Computed values

r²SCAN+rVV10 predicts that a surface Si atom (bonded to 4 N; 3.6 Å below the adsorbate-free surface's top heavy atom) beside intact adsorbed ZrCp(NMe2)3 on amorphous Si3N4 with 4.3 NH2 and 4.3 NH per nm² (coverage 0.86 per nm²) (remark: one small patch, and a learned potential made the glass; the surface is metastable, as it has a lower form; partly dissociated, with a bond stretched by over 18%; a bond of the surface opens) has a min. Si-N bond distance of 1.73 Å and a maximum Si–N bond length of 1.78 Å.